Simulation summary

C24H18N6 in P-1 by HSE06 => calculated band gap 0.49 eV
Sr3La2PuN6 in C2/m by HSE06 => calculated band gap 1.24 eV
CeIn2GaBr6 in P21/c by r2SCAN+U => calculated band gap 2.10 eV
Zn4MnS5 in P3m1 by HSE06 => calculated band gap 3.08 eV
Hg3PaSe2F6 in C2/m by HSE06 => calculated band gap 0.85 eV
Pb2Ac2O7 in Fd-3m by HSE06 => calculated band gap 1.77 eV
Li6US6 in R-3m by r2SCAN => calculated band gap 0.93 eV
GdNi2Ga3 in P6/mmm by r2SCAN => calculated band gap 0.00 eV